Simulation summary

monoclinic CuHgO₂ (P2₁/c), element: Cu by PBEsol+U+V => mean linear-response U 9.47 eV, linear-response inter-site V averaged over the ligands 1.11 eV, d character of the VBM (PBEsol+U+V) 10 %